The reaction O-H* + HfCl4 → O-HfCl3* + HCl on a-Ta₂O₅ (4.7 OH/nm²) (1.27 nm² cell) was studied in r2SCAN+rVV10 (remark: not checked against measurements; one patch of a glass that a learned potential made; other bonds change too; the slab has a lower form), where its overall reaction energy, separated reactants to separated products equals -1.47 eV and its E_des of the gaseous product equals 0.30 eV.
Within rev-vdW-DF2//r2SCAN+rVV10, the reaction GeH4 → GeH3* + H* (opening one of the surface's Si-Si bonds) on Si(100)-(2×1):H with one H per dimer atom (1.18 nm² cell) (remark: not checked against measurements) is found to have a final-state energy with products adsorbed, relative to reactants at infinite separation of -0.29 eV.
Within RPBE//rev-vdW-DF2, the reaction tmm* → CH2C(CH)CH2* + H* on Al-terminated RuAl(100) (tmm: trimethylenemethane) (remark: not checked against measurements) is found to have a reaction energy at infinite separation of the adsorbed species of 0.78 eV.
Within r2SCAN+rVV10, the reaction [C2H3O2]* + MoO2Cl2 → Cl* + [C2H3O2]MoO2Cl at a full inhibitor layer of acetic acid (bound by AcOH + NH2* → C2H3O2* + NH3; 4.3 per nm²) on a-Si₃N₄ with 4.3 NH₂/nm² and 4.3 NH/nm² (1.16 nm² cell) (remark: not checked against measurements; its edge-sharing tetrahedra may be unusually reactive; one patch of a glass that a learned potential made; the slab has a lower form) is found to have an overall reaction energy, separated reactants to separated products of 0.41 eV.